First-principles data

According to r2SCAN+rVV10 on rescaled rev-vdW-DF2 geometries, a substitutional Sn atom in the top layer of Ru(0001) (remark: the same calculation in rev-vdW-DF2 missed its lab check on pure metals) has a substitution energy (Sn taken from solid α-Sn, Ru returned to solid Ru) of -1.92 eV and a segregation energy (from the like site 4.2 Å deep, negative if this site is favored) of -2.65 eV.

At the transition-state theory on optB88-vdW//r2SCAN+rVV10 (no better than guessing on published processes) level, the initial uptake of tetrakis(dimethylamido)titanium after the inhibitor acetylacetone (enol) (100 Pa; a full layer wherever it stays) on uncovered Ru(0001) vs. NH2/NH-terminated amorphous Si3N4 (4.3 and 4.3 per nm² respectively) (precursor pressure of 10 Pa) (remark: r2SCAN+rVV10 missed its lab check on sticking probabilities; first steps on ideal surfaces, not a film's selectivity; one patch of a glass that a learned potential made; the limits are for a further step that takes 1 s or no time; the slab has a lower form; this approach missed its lab check on selectivity) shows a lower limit of log10 of the uptake rate on Ru(0001) over that on Si3N4 (150 °C) of 57.2, a lower limit of log10 of the uptake rate on Ru(0001) over that on Si3N4 (250 °C) of 45.7, a lower limit of log10 of the uptake rate on Ru(0001) over that on Si3N4 (350 °C) of 38.0, a upper limit of log10 of the uptake rate on Ru(0001) over that on Si3N4 (150 °C) of 78.2, a upper limit of log10 of the uptake rate on Ru(0001) over that on Si3N4 (250 °C) of 62.7 and a upper limit of log10 of the uptake rate on Ru(0001) over that on Si3N4 (350 °C) of 52.2.

According to HSE06 (partly with r2SCAN force constants) + T-matrix and Boltzmann transport, a Zn_i center in corundum (alumina) (q = +2, without phonon-carrier scattering, orientational average) (remark: the same calculation in r2SCAN missed its lab check on dopants that give free carriers; the defect's scattering is probably a little low) has a threshold defect concentration (lowering the lattice thermal conductivity at 300 K by 10%) of 2.7e+19 cm⁻³ and a threshold defect concentration (lowering the lattice thermal conductivity at 300 K by 50%) of 4.4e+20 cm⁻³.

According to r2SCAN+rVV10, a C atom (bonded to 3 H and C) of intact adsorbed SiMe3(OEt) on surface of dried amorphous SiO2, with exposed Si atoms under strain and 1.4 free OH per square nanometre (adsorption density 0.69 nm⁻²) (remark: one small patch, and a learned potential made the glass; the surface is metastable, as it has a lower form) has a bond length C-H of 1.09 Å, a bond length C-C of 1.50 Å and a height above the adsorbate-free surface's top heavy atom of 0.1 Å.

At the HSE06-D3(BJ)//r2SCAN+rVV10 level, the etch step (*Ge)2(*SiH)GeH + I(g) → (*Ge)2(*SiH)Ge• + HI(g) (I• taking H) on Si0.5Ge0.5(100)-(2×1) with one H per dimer atom (periodic surface cell, 1.22 nm² in area) (remark: not checked against measurements; one random arrangement of the alloy; without the halogen atom's spin-orbit coupling) shows a reaction energy (from the separated reactants to the separated products) of -0.24 eV.

At the r2SCAN+rVV10 level, an N atom (bonded to 3 C; one of 2 alike) of intact adsorbed 1,3-dimethylimidazol-2-ylidene on Mo(110)-(2×1)-O (θ = 1/2, 3-fold hollow sites) (adsorption density 0.89 nm⁻²) shows a shortest bond length N-C of 1.37 Å, a longest bond length N-C of 1.45 Å and a height above the adsorbate-free surface's top heavy atom of 2.1 Å.

According to RPBE on rescaled r2SCAN geometries, one oxygen atom captured by a single vacancy in aluminum (Al) [Fm-3m, no. 225] (vacancies in thermal equilibrium, H2O and H2 partial pressures of 1 bar each, neglecting compound formation) (remark: not checked against measurements; beyond the dilute limit, so only a formal value) has a log10 of the solubility in O atoms per host atom (100 °C) of 2.6, a log10 of the solubility in O atoms per host atom (400 °C) of 0.9 and a log10 of the solubility in O atoms per host atom (800 °C) of 0.3.

According to DD-PBE0 on HSE06 geometries, Ga on Zn's site next to a vacancy of Zn in wurtzite ZnO [P63mc] (charge +1, spin 1, about Cs symmetry, nucleus: Ga with 4 O at 1.81 to 1.90 Å, part of the defect, 4.77 Å from the atom with the most spin) (remark: the isotropic part lacks core polarization) has an isotropic ⁶⁹Ga hyperfine coupling a of -1.41 MHz and an axial ⁶⁹Ga hyperfine coupling b (A∥ = a + 2b) of 0.14 MHz.

At the PBEsol on HSE06 geometries level, a Ge_In-N_O pair in cubic indium oxide (charge +3, spin 1/2, on the In site with 6 O at a mean 2.19 Å, about C1 symmetry, nucleus: In with 6 O at 2.11 to 2.30 Å, 3.21 Å from the atom with the most spin) shows a quadrupole coupling eQVzz/h of ¹¹⁵In of 171 MHz and a net spin on the atom (in its Voronoi cell) of 0.011 electrons.

According to HSE06 on r2SCAN+rVV10 geometries, a freestanding (100)-oriented rutile GeO2 (P42/mnm) film 6 cation layers thick (zero adsorbate coverage) (remark: this method missed its lab check; the k-mesh can miss a band edge) has an ionisation energy (from the bulk band edge, mean of both faces) of 9.57 eV.

At the r2SCAN-D4//ωB97X-D3(BJ) level, the gas-phase ion-pair formation e⁻ + BMe2Et → BMe2⁺ + C2H5⁻ + e⁻ (remark: not checked against measurements) shows a thermochemical threshold energy at 0 K of 10.43 eV.

At the ωB97X-D3(BJ) level, the protolytic elimination of CH3CHCH2 from Rh(CH2CHCH2)(CO)2 + CH3OH to form Rh(CH3O)(CO)2 in the gas phase shows a Rh-O distance (new bond in the first product) of 1.88 Å, a Rh-O Mayer bond order (new bond in the first product) of 0.69, a Hirshfeld charge on the Rh in the first product of 0.31 e, a H-C distance (new bond in the second product) of 1.10 Å and a H-C Mayer bond order (new bond in the second product) of 0.96.